Relaxed structures from a DFT study of Mg on In's site at the In core of the 30° Shockley partial in InP (F-43m)

They can include metastable forms and reference structures, such as a clean host or a free molecule. Learned potentials proposed many of the starting structures, and made any amorphous part.

The defect in the dipole's cell (In287MgP288, charge +1), relaxed in r2SCAN:
576
Lattice="22.3452 -20.4671 0.9988 21.172 20.4671 -0.9253 0 0 16.707" pbc="T T T"
P 13.006 9.792 -0.406
P 27.513 9.78 -0.252
In 15.433 10.639 -0.279
In 29.909 10.641 -0.343
P 15.463 13.199 -0.265
P 17.895 6.389 -0.225
P 25.143 6.373 -0.187
In 20.312 7.229 -0.186
In 27.542 7.229 -0.24
P 20.284 9.784 -0.208
In 22.695 10.63 -0.2
P 22.698 13.186 -0.167
In 17.886 14.045 -0.179
In 25.102 14.037 -0.2
P 22.81 2.965 -0.098
In 17.969 3.838 -0.15
In 25.21 3.819 -0.116
P 17.971 16.603 -0.091
P 25.129 16.592 -0.12
In 20.389 17.468 -0.066
In 15.861 0.445 0.039
In 22.948 0.413 0.034
P 13.524 -0.477 0.142
In 20.703 -2.983 0.175
In 13.549 -3.032 0.294
In 27.984 -3 0.257
P 30.53 -7.234 0.396
P 32.985 -3.753 0.387
In 11.176 -6.564 0.483
In 32.955 -6.337 0.483
P 11.227 -4.049 0.494
P 8.739 -7.286 0.618
In 6.345 -3.006 0.736
In 35.455 -2.949 0.807
P 6.39 -0.443 0.868
In 4.056 0.468 0.985
P 42.937 -0.437 1.082
In 40.539 0.424 1.133
P 35.603 -0.392 1.225
P 4.407 3.002 1.241
In 6.859 3.833 1.303
P 6.922 6.389 1.421
In 35.926 3.903 1.514
P 9.974 -0.636 1.632
P 35.971 6.449 1.557
In 9.361 7.205 1.618
P 11.893 2.922 1.719
P 33.522 3.128 1.699
In 31.136 7.305 1.722
P 31.13 9.844 1.736
In 11.797 10.67 1.666
In 14.303 3.828 1.847
P 14.244 6.384 1.765
P 28.76 6.391 1.841
P 16.654 9.786 1.819
In 26.309 10.63 1.844
In 28.812 3.835 1.922
P 21.525 6.377 1.91
In 16.669 7.23 1.853
In 23.934 7.225 1.903
P 23.904 9.78 1.886
In 19.073 10.633 1.879
P 19.092 13.191 1.91
P 26.305 13.185 1.875
In 21.505 14.044 1.93
P 31.262 -0.46 2.031
P 19.186 2.976 1.96
P 26.423 2.967 1.977
In 21.597 3.823 1.981
P 21.569 16.603 2.019
In 23.978 17.468 1.995
P 24.17 -0.446 2.13
In 12.244 0.412 2.144
In 19.354 0.428 2.142
In 26.562 0.414 2.113
In 21.936 -16.62 2.24
P 16.953 -0.424 2.189
P 19.525 -17.484 2.283
P 22.005 -14.062 2.33
In 24.423 -13.212 2.339
In 21.994 -6.393 2.343
P 21.925 -3.838 2.269
In 17.104 -2.976 2.301
In 24.337 -2.998 2.282
In 33.511 0.654 2.323
In 17.205 -13.183 2.394
P 24.444 -10.653 2.372
P 17.202 -10.632 2.424
In 19.612 -9.789 2.375
In 26.866 -9.812 2.419
P 26.855 -7.252 2.39
P 19.582 -7.235 2.359
In 14.753 -6.397 2.447
P 14.71 -3.842 2.409
P 29.23 -3.847 2.37
In 31.652 -2.972 2.402
In 29.278 -6.408 2.464
In 9.961 -3.1 2.476
P 31.729 -10.687 2.564
In 12.375 -9.807 2.568
P 12.357 -7.26 2.609
P 34.166 -7.221 2.603
In 7.532 -6.436 2.715
In 36.603 -6.401 2.814
P 7.559 -3.885 2.774
In 7.819 0.43 2.801
P 36.66 -3.838 2.905
In 39.109 -3.016 3.001
P 2.968 -0.439 3.091
In 0.579 0.435 3.14
P 39.363 -0.461 3.214
In 36.978 0.377 3.297
P 8.134 2.929 3.376
P 37.1 2.961 3.554
In 10.591 3.725 3.746
P 10.584 6.308 3.73
In 34.775 7.283 3.661
In 32.378 3.99 3.819
P 32.349 6.517 3.802
In 13.001 7.212 3.836
P 13.006 9.785 3.774
In 29.922 10.666 3.837
In 27.551 7.242 3.932
P 27.524 9.795 3.924
In 15.433 10.632 3.898
P 15.459 13.194 3.914
P 15.527 2.972 3.973
P 30.039 2.969 3.988
In 17.953 3.819 4.032
P 17.888 6.375 3.954
P 25.151 6.38 3.99
In 20.306 7.224 3.991
P 20.286 9.782 3.97
In 22.698 10.635 3.976
P 22.714 13.194 4.01
In 17.883 14.036 4.002
In 25.122 14.054 3.977
P 22.818 2.97 4.078
In 25.216 3.825 4.058
P 17.949 16.595 4.096
P 25.19 16.615 4.057
In 20.368 17.459 4.116
P 27.744 -0.455 4.229
P 20.588 -0.436 4.221
In 15.664 0.428 4.24
In 22.981 0.42 4.213
In 30.13 0.392 4.164
P 23.13 -17.475 4.325
In 25.551 -16.613 4.335
In 18.322 -16.623 4.381
P 25.629 -14.057 4.431
In 20.802 -13.206 4.424
P 23.208 -7.243 4.438
P 18.318 -3.837 4.383
P 25.563 -3.849 4.386
In 20.719 -2.987 4.353
In 27.982 -3.003 4.431
P 13.224 -0.432 4.37
P 18.391 -14.062 4.466
In 28.054 -13.211 4.501
P 20.814 -10.647 4.46
P 28.091 -10.649 4.519
In 16.005 -9.791 4.524
In 23.229 -9.801 4.457
P 15.976 -7.241 4.518
In 18.379 -6.39 4.45
In 25.628 -6.407 4.466
In 13.476 -2.981 4.476
P 13.603 -10.646 4.621
In 30.52 -9.802 4.632
P 30.534 -7.227 4.572
P 32.987 -3.733 4.551
In 11.113 -6.351 4.67
In 32.955 -6.323 4.662
P 11.058 -3.762 4.688
P 8.732 -7.252 4.797
In 6.433 -2.999 4.905
In 35.459 -2.985 4.998
P 6.729 -0.439 4.995
In 4.282 0.427 5.132
In 33.602 0.652 5.135
P 42.889 -0.447 5.276
In 40.507 0.428 5.338
P 35.847 -0.474 5.439
P 4.442 2.981 5.408
In 6.882 3.815 5.461
P 6.932 6.378 5.584
In 35.963 3.909 5.656
P 35.984 6.452 5.732
In 9.364 7.204 5.788
In 11.796 10.669 5.842
P 11.841 2.887 5.926
P 33.579 3.103 5.872
P 14.23 6.36 5.948
In 31.137 7.304 5.904
P 31.13 9.843 5.916
In 14.273 3.796 6.036
P 28.76 6.392 6.014
In 16.657 7.216 6.028
P 16.649 9.775 5.995
In 26.306 10.626 6.019
P 19.19 2.977 6.135
In 28.816 3.835 6.051
P 21.526 6.377 6.085
In 23.934 7.225 6.075
P 23.901 9.779 6.062
In 19.069 10.627 6.055
P 19.093 13.186 6.088
P 26.297 13.178 6.058
In 21.506 14.044 6.103
P 31.497 -0.38 6.245
P 26.426 2.969 6.153
In 21.599 3.824 6.154
P 21.572 16.603 6.188
In 23.981 17.478 6.154
P 16.971 -0.433 6.287
P 24.17 -0.443 6.325
In 19.366 0.428 6.28
In 26.562 0.417 6.306
In 21.929 -16.614 6.418
P 19.517 -17.481 6.457
P 22.003 -14.057 6.507
In 24.418 -13.199 6.516
P 24.447 -10.642 6.548
P 19.583 -7.232 6.543
In 21.996 -6.392 6.523
P 14.71 -3.852 6.535
P 21.926 -3.837 6.454
P 29.262 -3.82 6.536
In 17.102 -2.984 6.458
In 24.338 -2.996 6.459
In 17.217 -13.18 6.566
P 17.206 -10.629 6.608
In 19.616 -9.787 6.555
In 26.871 -9.8 6.598
P 26.867 -7.238 6.565
In 14.759 -6.405 6.604
In 29.292 -6.388 6.64
In 31.685 -2.923 6.582
In 12.103 0.405 6.565
P 31.729 -10.688 6.739
In 12.374 -9.813 6.698
P 12.359 -7.268 6.697
P 34.162 -7.222 6.778
In 7.525 -6.449 6.907
In 9.926 -3.098 6.917
In 36.604 -6.422 7.005
P 7.528 -3.903 6.997
P 36.657 -3.861 7.09
In 39.098 -3.015 7.195
P 2.993 -0.426 7.188
In 7.678 0.447 7.228
In 0.594 0.434 7.277
P 39.352 -0.458 7.438
In 36.992 0.455 7.513
P 8.089 2.965 7.578
P 9.93 -0.626 7.741
P 37.12 3.006 7.73
In 34.771 7.304 7.824
In 10.56 3.744 7.942
In 32.362 3.935 7.939
P 10.575 6.322 7.908
P 32.363 6.474 7.971
In 12.996 7.217 8.013
P 13.005 9.788 7.95
In 29.908 10.642 8.017
P 15.555 2.977 8.146
P 17.893 6.39 8.131
In 27.542 7.23 8.104
P 20.282 9.784 8.148
P 27.512 9.781 8.101
In 15.435 10.627 8.078
P 15.465 13.185 8.098
P 30.015 3.002 8.158
In 17.967 3.839 8.204
In 25.21 3.822 8.229
P 25.142 6.375 8.167
In 20.31 7.23 8.167
In 22.694 10.631 8.153
P 22.697 13.186 8.189
In 17.886 14.041 8.178
In 25.102 14.037 8.155
P 25.129 16.592 8.236
In 30.195 0.455 8.279
P 22.81 2.967 8.255
P 17.962 16.601 8.276
In 20.383 17.465 8.293
P 20.545 -0.43 8.404
P 27.817 -0.443 8.39
In 15.859 0.445 8.392
In 22.951 0.415 8.395
P 23.135 -17.476 8.494
In 25.56 -16.616 8.495
In 20.705 -2.982 8.53
P 13.522 -0.478 8.495
In 18.354 -16.611 8.566
P 18.4 -14.053 8.644
P 25.631 -14.059 8.597
In 20.81 -13.2 8.604
P 20.821 -10.643 8.638
In 23.236 -9.796 8.636
P 23.217 -7.239 8.614
In 18.367 -6.383 8.628
In 25.636 -6.398 8.641
P 18.297 -3.828 8.562
P 25.575 -3.839 8.559
In 13.549 -3.032 8.648
In 27.995 -2.998 8.593
In 28.061 -13.224 8.668
P 28.091 -10.658 8.693
In 15.991 -9.783 8.699
P 15.957 -7.229 8.699
P 30.528 -7.233 8.749
P 32.969 -3.751 8.731
P 13.577 -10.614 8.795
In 30.518 -9.808 8.809
In 11.175 -6.563 8.837
In 32.951 -6.342 8.845
P 11.227 -4.048 8.848
P 8.738 -7.285 8.975
In 6.345 -3.005 9.091
In 35.439 -3.047 9.194
P 6.39 -0.442 9.225
In 4.055 0.468 9.344
P 42.94 -0.44 9.456
In 40.545 0.422 9.534
P 35.728 -0.465 9.556
P 4.406 3.002 9.596
In 6.858 3.832 9.657
In 35.99 3.928 9.831
P 6.921 6.388 9.775
In 33.556 0.654 9.94
P 35.977 6.463 9.897
P 9.974 -0.635 9.985
In 9.36 7.204 9.972
In 11.795 10.673 10.021
P 11.892 2.922 10.072
P 33.57 3.143 10.051
P 14.244 6.384 10.12
In 31.146 7.288 10.069
P 31.134 9.83 10.091
In 14.302 3.829 10.201
In 28.798 3.85 10.236
P 28.76 6.4 10.191
In 16.667 7.232 10.21
P 16.651 9.788 10.18
P 23.901 9.782 10.239
In 19.07 10.635 10.235
In 26.306 10.631 10.196
P 26.304 13.185 10.228
P 19.183 2.977 10.313
P 26.42 2.967 10.325
In 21.593 3.825 10.331
P 21.522 6.379 10.263
In 23.93 7.228 10.253
P 19.088 13.192 10.27
In 21.502 14.044 10.286
P 31.385 -0.452 10.444
P 21.565 16.602 10.377
In 23.975 17.467 10.35
P 16.948 -0.424 10.542
P 24.193 -0.441 10.483
In 12.243 0.413 10.498
In 19.349 0.429 10.494
In 26.591 0.416 10.46
P 19.53 -17.483 10.644
In 21.942 -16.618 10.598
P 21.933 -3.834 10.622
In 24.346 -2.994 10.633
P 22.007 -14.06 10.685
In 17.218 -13.177 10.741
In 24.425 -13.21 10.693
P 24.446 -10.65 10.725
In 19.616 -9.786 10.727
P 19.586 -7.232 10.712
P 26.859 -7.245 10.742
In 21.999 -6.389 10.695
P 29.232 -3.833 10.71
In 17.103 -2.977 10.655
P 17.205 -10.628 10.775
In 26.868 -9.807 10.773
In 14.753 -6.399 10.8
In 29.283 -6.401 10.82
P 14.709 -3.844 10.762
In 9.962 -3.099 10.83
In 31.671 -3.025 10.797
P 31.727 -10.689 10.918
In 12.375 -9.811 10.917
P 12.357 -7.264 10.961
P 34.165 -7.223 10.959
In 7.531 -6.433 11.07
P 7.559 -3.883 11.128
In 36.602 -6.381 11.169
In 7.821 0.431 11.155
P 36.619 -3.842 11.298
In 39.047 -3.033 11.355
P 2.969 -0.44 11.451
In 0.58 0.433 11.509
P 39.283 -0.458 11.582
In 36.921 0.47 11.706
P 8.135 2.93 11.73
P 37.106 3.023 11.913
In 34.782 7.277 12.011
In 10.592 3.726 12.1
P 10.585 6.31 12.083
P 32.362 6.475 12.148
P 13.006 9.789 12.128
In 32.327 3.947 12.157
In 13.001 7.217 12.19
In 29.922 10.664 12.186
P 15.526 2.972 12.327
P 29.992 3.001 12.338
P 17.887 6.376 12.309
P 25.147 6.382 12.34
In 20.304 7.226 12.346
In 27.545 7.246 12.281
P 20.284 9.783 12.324
P 27.523 9.798 12.276
In 15.428 10.65 12.257
In 22.696 10.635 12.331
P 15.447 13.209 12.278
In 25.121 14.053 12.331
P 22.813 2.97 12.427
In 17.952 3.82 12.386
In 25.208 3.829 12.404
P 22.713 13.194 12.364
In 17.87 14.049 12.355
P 17.931 16.609 12.448
P 25.19 16.614 12.41
In 30.157 0.462 12.515
In 20.351 17.459 12.468
P 27.792 -0.452 12.574
P 20.585 -0.437 12.568
In 15.662 0.429 12.593
In 22.976 0.42 12.554
P 23.13 -17.476 12.684
In 18.35 -16.605 12.742
In 25.551 -16.614 12.691
P 18.319 -3.838 12.736
P 25.572 -3.842 12.74
In 20.721 -2.988 12.705
P 13.222 -0.433 12.724
P 25.626 -14.058 12.786
P 18.394 -14.048 12.822
In 20.807 -13.198 12.779
P 20.816 -10.641 12.814
In 23.232 -9.796 12.81
P 23.211 -7.238 12.791
In 18.379 -6.391 12.803
In 25.632 -6.402 12.82
In 13.476 -2.982 12.829
In 27.995 -3.009 12.785
In 28.052 -13.214 12.854
P 28.086 -10.653 12.872
In 16.003 -9.793 12.876
P 15.975 -7.244 12.871
P 30.523 -7.239 12.926
P 32.98 -3.752 12.894
P 13.6 -10.653 12.971
In 30.514 -9.809 12.986
In 11.113 -6.354 13.023
In 32.938 -6.317 13.012
P 11.058 -3.764 13.041
P 8.733 -7.253 13.149
In 6.433 -2.998 13.259
P 6.735 -0.439 13.349
Mg 35.399 -2.992 13.353
In 4.289 0.427 13.486
P 42.858 -0.444 13.629
In 40.466 0.422 13.697
P 35.704 -0.464 13.763
P 4.445 2.981 13.762
In 6.884 3.817 13.815
P 6.934 6.378 13.937
In 35.981 3.932 14.035
P 35.975 6.468 14.096
In 9.366 7.207 14.141
In 33.569 0.682 14.24
P 33.554 3.171 14.248
In 31.139 7.295 14.248
In 11.798 10.684 14.193
P 11.842 2.888 14.28
P 14.23 6.362 14.301
P 16.648 9.781 14.349
P 31.131 9.835 14.259
In 14.274 3.799 14.39
In 28.782 3.856 14.429
P 21.526 6.376 14.438
P 28.753 6.404 14.365
In 16.656 7.221 14.383
In 23.933 7.224 14.43
P 23.901 9.778 14.415
In 19.067 10.632 14.408
In 26.306 10.625 14.373
P 19.09 13.19 14.436
P 26.298 13.177 14.411
P 19.191 2.975 14.487
P 26.407 2.967 14.498
In 21.6 3.823 14.507
In 21.504 14.045 14.455
P 21.57 16.605 14.535
In 23.979 17.477 14.505
P 16.971 -0.434 14.639
P 31.381 -0.44 14.63
In 19.365 0.427 14.63
In 26.547 0.415 14.636
P 24.16 -0.447 14.662
P 19.512 -17.485 14.821
In 21.925 -16.616 14.776
P 21.926 -3.838 14.807
In 17.102 -2.985 14.811
In 24.338 -2.999 14.813
P 21.999 -14.058 14.862
In 17.216 -13.175 14.926
In 24.415 -13.201 14.871
P 24.444 -10.644 14.902
In 19.615 -9.786 14.909
P 19.582 -7.232 14.897
P 26.86 -7.242 14.921
In 21.995 -6.393 14.877
P 14.71 -3.853 14.888
P 29.243 -3.829 14.905
In 31.687 -3.014 14.931
In 12.105 0.406 14.92
P 17.203 -10.626 14.963
In 26.868 -9.804 14.952
P 12.36 -7.272 15.049
In 14.758 -6.407 14.957
In 29.286 -6.398 14.995
P 31.732 -10.686 15.091
In 12.375 -9.818 15.053
P 34.168 -7.211 15.125
In 7.525 -6.449 15.259
P 7.529 -3.903 15.349
In 9.927 -3.099 15.27
In 36.598 -6.346 15.362
P 36.634 -3.799 15.422
P 2.992 -0.427 15.535
In 39.057 -3.021 15.553
In 0.593 0.434 15.616
In 7.681 0.448 15.581
P 39.268 -0.449 15.778
In 36.893 0.474 15.884
P 8.091 2.966 15.932
P 9.932 -0.627 16.096
P 37.098 3.022 16.11
In 34.765 7.304 16.202
In 10.561 3.746 16.296
P 10.576 6.324 16.262
P 32.349 6.492 16.326
In 32.322 3.958 16.366
In 12.997 7.221 16.366
P 15.557 2.977 16.5
P 29.982 3.003 16.51
P 27.745 -0.451 16.731
In 30.109 0.457 16.669
P 23.136 -17.477 16.847
In 25.56 -16.616 16.848
P 20.543 -0.431 16.753
In 18.337 -16.608 16.924
P 18.296 -3.829 16.915
P 25.566 -3.846 16.917
P 18.394 -14.051 17.002
P 25.631 -14.059 16.951
In 20.804 -13.201 16.959
In 28.061 -13.225 17.021
P 28.091 -10.66 17.046
P 20.818 -10.644 16.992
In 23.232 -9.799 16.99
P 23.212 -7.243 16.969
In 18.365 -6.384 16.982
In 25.63 -6.404 16.998
In 15.988 -9.783 17.057
P 15.956 -7.23 17.053
P 13.575 -10.613 17.153
In 30.519 -9.808 17.16
